According to r²SCAN with semicore states, an O atom (bonded to 2 In and 2 Zn at 1.95 to 2.50 Å) in amorphous InGaZnO4 cooled from the melt at 270 K/ps (undefected host, quenched structure no. 8) (remark: such values missed their lab check; a learned potential made the glass) has a C_Q(¹⁷O) of 2.15 MHz.